{"formula": "Bi2V3P6O24", "sg": "P1, triclinic", "xc": "r2SCAN+U shifted to the HSE06 gap", "static refractive index n(0)": 1.98, "high-frequency dielectric constant ε∞": 3.93, "589 nm refractive index": 2.05, "birefringence Δn at long wavelengths": 0.078, "Δn(589 nm)": 0.207, "energy at which direct absorption first reaches 1 per micrometre [eV]": 1.98}
{"formula": "VAs3O9", "sg": "Cc", "xc": "r2SCAN+U", "electron DOS effective mass [m_0]": 14, "300 K effective density of conduction-band states NC [cm^-3]": 1.4e+21, "E(next same-spin CB) − E(lowest CB) [eV]": 0.22, "effective mass (holes) [m_0]": 29, "density of states effective mass of holes [m_0]": 13, "effective valence band density of states (300 K) [cm^-3]": 1.2e+21}